Simulation summary

| compound | symmetry | system | theory | result |
|---|---|---|---|---|
| Nb4O5 | P42/nmc | interstitial Cl | r2SCAN | relaxation volume of one Cl interstitial 17.1 Å³; change in total magnetization of the cell upon insertion of one Cl atom 0.00 μB |
| Mo2Ho2C3 | C2/m, No. 12 | - | r2SCAN | incompressibility 170 GPa |
| Ga16Sn7OsO32 | Cm | - | r2SCAN | E_f -1.72 eV atom⁻¹ |
| SnNi6Y12 | Im-3, No. 204 | - | r2SCAN | calculated density 5.54 g cm⁻³; E_compound − E_competing phases -7 meV/atom; crystal binding energy relative to isolated atoms 4.62 eV atom⁻¹; DOS at the Fermi level 0.86 per eV per atom |